{"formula": "XeF2 adsorbed on α-cristobalite SiO2(101) with 4.9 single silanols per nm²", "case": "coverage 0.61 per nm², intact", "xc": "r²SCAN+rVV10", "remark": "this method missed its lab check; at best metastable, as a reacted form is lower in r2SCAN+rVV10", "adsorption energy, negative when adsorption is favourable [eV]": -0.63}
{"formula": "BuNH2 adsorbed on hydroxylated monoclinic HfO2(-111), with 2.3 terminal OH and 2.3 bridging OH per nm²", "case": "coverage 0.76 per nm², intact", "xc": "r²SCAN+rVV10", "remark": "not checked against measurements", "adsorption energy, negative when adsorption is favourable [eV]": -1.76}
{"formula": "amorphous In-Zn oxide (In:Zn = 1:2)", "case": "O atom (bonded to 1 In and 3 Zn; 2.96 Å from the defect) at an O vacancy holding two H (charge +2; as one H on metal and a hydroxyl; the missing O was bonded to 2 In and 2 Zn; nearest metals Zn at 2.0 Å, In at 2.1 Å, In at 2.6 Å, Zn at 3.0 Å and Zn at 3.0 Å)", "xc": "r²SCAN", "remark": "not checked against measurements; a learned potential made the glass; without the cell's charged background, about 0.2 eV higher per unit of positive charge; with the core hole its sign may differ", "O 1s binding energy shift in the initial-state approximation, relative to the O mean in the pristine film [eV]": 0.48, "initial-state O 1s core-level shift (CLS) from the same atom's binding energy in the pristine structure [eV]": 0.16}
{"formula": "gaseous Ru(NH2)3", "case": "name: triamidoruthenium", "xc": "PBE0-D3(BJ)//ωB97X-D3(BJ)", "remark": "not checked against measurements", "vertical ionisation energy (VIE) [eV]": 7.76, "vertical first electron affinity [eV]": 0.48, "adiabatic electron affinity [eV]": 0.57, "first VDE of the corresponding monoanion [eV]": 0.50}
{"formula": "rutile cell of 8 TiO2 formula units in which 1 Sr and 2 Ta occupy Ti sites", "case": "lowest-energy configuration in the search, zero-stress geometry, symmetry Cm, a ≤ b along the parent rutile axes", "xc": "DFT-LDA", "remark": "not checked against measurements; the cell is polar, so this may be a frozen ferroelectric's response; undoped rutile TiO2 comes out much too soft; includes local shifts around the defects", "ionic contribution to the polarization based on formal charges [μC/cm²]": 10.2}
{"formula": "an O vacancy holding one H in amorphous In-Ga oxide (In:Ga = 2:1)", "case": "charge +1, with H bonded to Ga at 1.64 Å, In at 2.26 Å, and 2.53 Å from the nearest O", "xc": "r²SCAN", "remark": "a learned potential made the glass; this method's wavenumbers just missed their lab check", "largest harmonic wavenumber of the hydrogen vibrations [cm^-1]": 1603, "Bader charge of H [e]": -0.49}
{"formula": "Al3Ru2", "sg": "I4/mmm", "case": "Os2Al3-type crystal, [100] tensile test, cell otherwise free to relax", "xc": "GGA-PBEsol", "true stress at 1% elongation [GPa]": 2.57, "true stress at 2.5% elongation [GPa]": 6.13, "true stress at 5% elongation [GPa]": 11.5, "true stress at 7.5% elongation [GPa]": 16.1, "true stress at 10% elongation [GPa]": 19.6, "true stress at 11.2% elongation [GPa]": 20.6}
{"formula": "GeO2 (germanium(IV) oxide)", "sg": "P42/mnm", "case": "[001](110) slip, cut between adjacent atomic planes with a spacing of 0.70 Å", "xc": "PBEsol on r²SCAN geometries", "remark": "not checked against measurements", "γ_usf with in-plane atomic positions held fixed and relaxation along the plane normal [mJ/m²]": 2003}